According to RPBE ΔSCF on r2SCAN+rVV10 geometries, a surface Ru atom (bonded to 9 Ru, and to Cl of the adsorbate; level with the adsorbate-free surface's top heavy atom; one of 5 alike) beside the adsorbed product of the step TaCl5 → TaCl4* + Cl* on bare Ru(0001) (coverage 0.99 per nm²) (remark: its lab check passed, but had no case like this; the product may have lower forms) has a binding energy of the Ru 3d5/2 photoemission line (zero at the Fermi level, calibrated using one measured line) of 279.75 eV and a Ru 3d5/2 relative binding energy (substrate line set to zero) of -0.25 eV.